DFT results

| Crystal | Symmetry | Functional | Powder SHG coefficient [pm/V] | Largest nonlinear optical coefficient d with fundamental and second harmonic polarised in the same direction [pm/V] | Miller's delta [pm/V] |
|---|---|---|---|---|---|
| trigonal Sc2WO6 | P321, No. 150 | r²SCAN | 0.82 | 1.19 | 0.014 |